Simulation summary

Q: What does r2SCAN+rVV10 give for AsP3 (space group Cm)?
A: The number of electrons in occupied 4s states per As atom is 1.8, the occupied As 4s band center relative to the valence band maximum is -11.10 eV, the number of electrons in occupied 4p states per As atom is 3.1, the occupied As 4p band center relative to the valence band maximum is -4.54 eV, the number of electrons in occupied 3p states per P atom is 3.3 and the occupied P 3p band center relative to the valence band maximum is -4.59 eV.

Q: What does r2SCAN give for tetragonal MnNi2Al5 intermetallic (space group #139)?
A: The site-resolved magnetic moment (Mn) is 3.07 Bohr magnetons and the site-resolved magnetic moment (Ni) is -0.05 Bohr magnetons.

Task: estimate the r2SCAN result for tetragonal YSc4Mg5 intermetallic (space group #123).
Answer: cell volume per atom 24.2 Å3/atom

Task: estimate the r2SCAN+U result for rhombohedral yttrium scandium vanadium oxide (Y2ScVO6) (space group #146).
Answer: magnetization M 0.00 μB per atom

Task: estimate the r2SCAN result for cubic lead terbium oxide (Pb2Tb2O7) (space group #227).
Answer: first-neighbor distance r(Pb–O) 2.16 Å and first-neighbor distance r(Tb–O) 2.31 Å

Q: What does r2SCAN+rVV10 give for orthorhombic Na3Sr2YbSb2As (space group #38)?
A: The occupied Sb 5p band center relative to the valence band maximum is -2.52 eV, the number of electrons in occupied 4s states per As atom is 1.7, the occupied As 4s band center relative to the valence band maximum is -10.70 eV, the number of electrons in occupied 4p states per As atom is 4.7 and the occupied As 4p band center relative to the valence band maximum is -2.55 eV.

Q: What does r2SCAN+rVV10 give for monoclinic bismuth indium tin selenide (Bi3InSn2Se8) (space group #12)?
A: The slope of Eg versus pressure is -60.9 meV/GPa, the theoretical bandgap volume deformation potential αV is 2.08 eV, the theoretical dE_g^dir/d ln V is 2.30 eV and the modulus of hydrostatic compression is 34.1 GPa.

Q: What does r2SCAN give for orthorhombic vanadium oxide (V2O5) (space group #55)?
A: The ratio of bulk modulus to shear modulus is 1.35, the compressional wave velocity is 4.78 km s⁻¹, the vt is 2.92 km s⁻¹, the Debye sound velocity vD is 3.22 km s⁻¹, the Debye temp. is 401 K and the glass limit of κ_lat is 1.0 W/m-K.

Q: What does r2SCAN give for YFe2GaC (space group Cmcm)?
A: The Ga quadrupolar coupling constant CQ (absolute value) is 27.4 MHz, the highest nuclear quadrupole resonance frequency of gallium is 15.0 MHz, the C-site Vzz is -2.24 ×10²¹ V/m² and the C quadrupolar asymmetry parameter ηQ is 0.24.

Task: estimate the r2SCAN result for Mo2CrSi6 (space group C222).
Answer: mean Bader effective charge QB of Mo 0.14 e, mean Bader effective charge QB of Cr 0.51 e and mean Bader effective charge QB of Si -0.13 e

Task: estimate the r2SCAN shifted to the HSE06 gap result for triclinic thallium indium aluminum fluoride (TlIn2AlF6) (space group #2).
Answer: absorption threshold for vertical transitions at α = 1 μm⁻¹ 3.18 eV, theoretical excess of the optical onset over the energy gap 0.32 eV, absorption threshold for vertical transitions at α = 10 μm⁻¹ 3.25 eV, direct contribution to the absorption coefficient at 589 nm 0.00 per μm and maximum theoretical PV efficiency for a 0.5-micrometer-thick absorber (direct absorption only) 2.6 %

Q: What does r2SCAN+rVV10 give for orthorhombic FrHgCmSe3 (space group #63)?
A: The occupied Se 4p band center relative to the valence band maximum is -1.67 eV.

Q: What does r2SCAN give for triclinic Ba9Nb2O(CN2)N8 (space group #2)?
A: The number of electrons in occupied 2p states per O atom is 5.3, the occupied O 2p band center relative to the valence band maximum is -1.87 eV, the number of electrons in occupied 2p states per N atom is 4.4 and the occupied N 2p band center relative to the valence band maximum is -1.37 eV.

Q: What does r2SCAN give for rhombohedral ordered LiMg0.5Hg2Cd0.5 (space group #166)?
A: The free-carrier plasma frequency is 7.41 eV, the root mean square (RMS) electron velocity on the Fermi surface is 12.2 ×10⁵ m/s, the ρ·λ is 11.3 ×10⁻¹⁶ Ω m², the minimum plasma energy ħω_p is 7.27 eV, the largest principal value of ωp is 7.47 eV and the product of resistivity and electron mean free path along the most favourable axis is 11.1 ×10⁻¹⁶ Ω m².

Q: What does r2SCAN give for triclinic sodium rhenium oxide (Na4ReO5) (space group #2)?
A: The electron m* at 5° relative to [10−1] is 4.1 m_0, the electron m* at 16° relative to [111] is 12 m_0 and the electron m* at 19° relative to [1−10] is 22 m_0.

Task: estimate the r2SCAN+rVV10 result for tetragonal Sr2GaBi5 intermetallic (space group #107).
Answer: centroid of the occupied Bi 6p PDOS (EF = 0) -2.48 eV